Computed values

The band of the Ge-Si stretch of SiH3 bonded to Ge (one mode per cell) at the reacting site after the step SiH4(g) → SiH3* + H* (at the two atoms of one dimer (bare Ge and bare Ge)) on otherwise H-passivated Si(001)-(2×1) surface (2.4 nm² cell) was studied in rev-vdW-DF2 (remark: not checked against measurements; the product may have lower forms), where its per-cell infrared absorption intensity for light polarized normal to the surface equals 0.0 km/mol. Within PBEsol, the band of the C-C stretch of CH bonded to two C (mixed with the bend of CH bonded to two C; skeletal bend at Si bonded to C and three O; the 3rd highest in wavenumber of 4 such; one mode per cell) at the reacting site after the step O-H* + SiPh(OMe)3 → O-SiPh(OMe)2* + MeOH on SiO2 (amorphous, surface OH: 4.1 nm⁻²) (1.5 nm² cell) (remark: not checked against measurements; one small patch, and a learned potential made the glass; the product may have lower forms) is found to have a per-cell infrared absorption intensity for light polarized normal to the surface of 0.3 km/mol.